Calculations on single Pb atom on suspended single-layer 1H-MoS₂ with one V_S in the top face (as adsorbed, bottom-side approach) with r²SCAN+rVV10 yield an electrons lost by Pb according to Bader charge analysis of 1.05 e, a Pb magnetic moment (Hirshfeld) of 0.01 μB, a M_tot of 2 μB, a nearest-neighbour Pb–S distance of 2.66 Å and a nearest-neighbour Pb–Mo distance of 3.34 Å.
With r2SCAN, we obtain for an additional lead atom in the amorphous Al₂O₃ matrix (charge q = +2, average of all cells) (remark: a learned potential made the glass) a Bader charge of Pb at the transition state of migration of 1.31 e, a net spin moment at the transition state of migration of 0 μB, a NN distance of Pb (migration transition state, TS) of 2.25 Å and a strain energy of the glass at the transition state of migration of 5.00 eV.
With r²SCAN+rVV10, we obtain for one lead atom on free-standing graphene with a six-atom hole (one ring) whose 6 rim atoms are replaced by oxygen (as adsorbed) an electrons lost by Pb according to Bader charge analysis of 0.84 e and a nearest-neighbour Pb–O distance of 2.81 Å.
With r2SCAN, we obtain for Ir-site Pb at the (111) ISF in Ir (Fm3̄m) a Bader charge of Pb at the site nearest the fault plane of 0.82 e, a nearest-neighbour distance of Pb at the site closest to the fault plane of 2.786 Å, a net atomic charge of Pb from Bader analysis, far from the fault of 0.82 e, a shortest bond length of Pb in the bulk-like region away from the fault of 2.778 Å and a defect relaxation volume away from the fault, in the bulk-like region of 7.5 Å³.